formula & case & method & remark & result \\
\hline
In-Zn-O in the amorphous phase (In:Zn at. ratio 1:5) & Zn atom (bonded to 4 O; 2.75 Å from the defect) at interstitial H (charge -1; as a hydroxyl; nearest metals Zn at 2.5 Å, Zn at 2.5 Å, Zn at 2.6 Å, Zn at 2.7 Å and In at 2.9 Å) & DFT (r2SCAN) & such values missed their lab check; a learned potential made the glass; it may ionize in a larger cell; metals trap two of the electrons, and in HSE06 such forms are almost never as stable as charge +1; includes a lasting rearrangement of the glass & quadrupole coupling C_Q of ⁶⁷Zn 11.6 MHz; field-gradient asymmetry η 0.12 \\
amorphous oxide with a metal composition of In:Ga:Zn = 1:1:2 & Zn atom (bonded to 4 O; 2.95 Å from the defect) at an O vacancy (charge +2; the missing O was bonded to 1 Ga and 3 Zn; nearest metals Zn at 2.1 Å, Zn at 2.3 Å, Ga at 2.9 Å, Zn at 2.9 Å and Zn at 3.4 Å) & DFT (r2SCAN) & such values missed their lab check; a learned potential made the glass; the sign means little, as η is near 1 & quadrupole coupling C_Q of ⁶⁷Zn -27.2 MHz; field-gradient asymmetry η 0.96 \\
amorphous oxide with a metal composition of In:Ga:Zn = 2:1:3 & Zn atom (bonded to 4 O; 3.37 Å from the defect) at interstitial H (charge -1; as a hydroxyl; nearest metals Zn at 2.5 Å, Zn at 2.6 Å, In at 2.8 Å, Ga at 3.0 Å and In at 3.2 Å) & HSE06 on r2SCAN geometries & such values missed their lab check; a learned potential made the glass; it may ionize in a larger cell; metals trap two of the electrons, and in HSE06 such forms are almost never as stable as charge +1; includes a lasting rearrangement of the glass & quadrupole coupling C_Q of ⁶⁷Zn -24.4 MHz \\
Ga-Zn-O in the amorphous phase (Ga:Zn at. ratio 1:5) & Zn atom (neighbours O at 1.93, 1.99 and 2.13 Å; H at 1.61 Å; nearest metal Ga at 2.69 Å; 1.61 Å from the defect) at an O vacancy holding one H (charge -1; as H on metal; the missing O was bonded to 1 Ga and 3 Zn; nearest metals Ga at 1.6 Å, Zn at 1.8 Å, Zn at 2.1 Å, Zn at 2.7 Å and Ga at 3.2 Å) & HSE06 on r2SCAN geometries & such values missed their lab check; a learned potential made the glass; metals trap two of the electrons, and in HSE06 such forms are almost never as stable as charge +1 & quadrupole coupling C_Q of ⁶⁷Zn 22.1 MHz; field-gradient asymmetry η 0.69 \\
In-Zn-O in the amorphous phase (In:Zn at. ratio 1:2) & Zn atom (bonded to 4 O at 1.90 to 2.12 Å), pristine, quenched model 7 & HSE06 on r2SCAN geometries & such values missed their lab check; a learned potential made the glass & quadrupole coupling C_Q of ⁶⁷Zn 26.9 MHz \\
In-Zn-O in the amorphous phase (In:Zn at. ratio 2:1) & Zn atom (bonded to 3 O and 1 H; to 4 O without the defect; 1.67 Å from the defect) at interstitial H (charge -1; as H on metal; nearest metals Zn at 1.6 Å, Zn at 1.7 Å, In at 2.9 Å, In at 3.3 Å and Zn at 3.6 Å) & DFT (r2SCAN) & such values missed their lab check; a learned potential made the glass; usually not the lowest form at this charge; includes a lasting rearrangement of the glass & quadrupole coupling C_Q of ⁶⁷Zn -10.9 MHz; field-gradient asymmetry η 0.65 \\
Ga-Zn-O in the amorphous phase (Ga:Zn at. ratio 1:2) & Zn atom (neighbours O at 1.85, 1.87 and 2.02 Å; nearest metal Zn at 2.80 Å; 2.31 Å from the defect) at an O vacancy (charge +2; the missing O was bonded to 1 Ga and 3 Zn; nearest metals Ga at 2.1 Å, Zn at 2.3 Å, Zn at 2.4 Å, Zn at 2.5 Å and Zn at 3.2 Å) & HSE06 on r2SCAN geometries & such values missed their lab check; a learned potential made the glass & quadrupole coupling C_Q of ⁶⁷Zn 47.1 MHz; field-gradient asymmetry η 0.81 \\
In-Zn-O in the amorphous phase (In:Zn at. ratio 1:3) & Zn atom (bonded to 4 O; 3.86 Å from the defect) at an O vacancy holding one H (charge -1; as H on metal; the missing O was bonded to 1 In and 3 Zn; nearest metals Zn at 1.9 Å, Zn at 2.0 Å, Zn at 2.1 Å, In at 2.2 Å and Zn at 3.1 Å) & HSE06 on r2SCAN geometries & such values missed their lab check; a learned potential made the glass; it may ionize in a larger cell; metals trap two of the electrons, and in HSE06 such forms are almost never as stable as charge +1 & quadrupole coupling C_Q of ⁶⁷Zn 20.2 MHz \\
Ga-Zn-O in the amorphous phase (Ga:Zn at. ratio 2:1) & Zn atom (bonded to 3 O at 1.86 to 1.90 Å), pristine, quenched model 8 & HSE06 on r2SCAN geometries & such values missed their lab check; a learned potential made the glass & quadrupole coupling C_Q of ⁶⁷Zn 58.4 MHz \\
amorphous In-Ga-Zn oxide (In:Ga:Zn = 1:3:6) & Zn atom (bonded to 4 O at 1.92 to 2.08 Å), defect-free, quenched sample 5 & HSE06 on r2SCAN geometries & such values missed their lab check; a learned potential made the glass & quadrupole coupling C_Q of ⁶⁷Zn 22.6 MHz \\
Ga-Zn-O in the amorphous phase (Ga:Zn at. ratio 1:1) & Zn atom (bonded to 4 O; 3.16 Å from the defect) at interstitial H (charge -1; as a hydroxyl; nearest metals Zn at 2.2 Å, Zn at 2.3 Å, Zn at 2.4 Å, Zn at 2.5 Å and Zn at 2.8 Å) & HSE06 on r2SCAN geometries & such values missed their lab check; a learned potential made the glass; metals trap two of the electrons; includes a lasting rearrangement of the glass & quadrupole coupling C_Q of ⁶⁷Zn -33.6 MHz \\
amorphous In-Zn oxide (In:Zn = 1:1) & Zn atom (bonded to 5 O; to 4 O without the defect; 2.31 Å from the defect) at interstitial H (charge +1; as a hydroxyl; nearest metals Zn at 2.3 Å, Zn at 2.3 Å, Zn at 2.6 Å, In at 2.6 Å and In at 2.8 Å) & HSE06 on r2SCAN geometries & such values missed their lab check; a learned potential made the glass & quadrupole coupling C_Q of ⁶⁷Zn -22.9 MHz \\